PET-MAD-S 1.6 (machine-learned potential) predicts that Na<sub>2</sub>Li<sub>2</sub>CaP<sub>2</sub> (sodium lithium calcium phosphide) in R-3m has a bulk modulus K of 38 GPa.
HISS gives Mg<sub>2</sub>LaBiO<sub>6</sub> (magnesium lanthanum bismuth oxide) in R-3 a second-order elastic constant C<sub>13</sub> of 86.41 GPa, a second-order elastic constant C<sub>33</sub> of 251.6 GPa, a second-order elastic constant C<sub>44</sub> of 69.94 GPa, a Voigt-Reuss-Hill Poisson ratio ν<sub>VRH</sub> of 0.279, a polycrystalline longitudinal sound velocity of 6.381 km s⁻¹ and a transverse acoustic velocity v<sub>T</sub> in polycrystalline form of 3.533 km s⁻¹.